* AlInP2 (P-4m2, no. 115), substitutional gold on the indium site: DD-RSH-CAM distance between Au and its nearest neighbor P in the +1 charge state 2.44 Å, Au displacement from the ideal lattice site, charge state +1 0.03 Å, distance between Au and its nearest neighbor P in the 0 charge state 2.47 Å, Au displacement from the ideal lattice site, charge state 0 0.01 Å, distance between Au and its nearest neighbor P in the -1 charge state 2.45 Å, Au displacement from the ideal lattice site, charge state -1 0.03 Å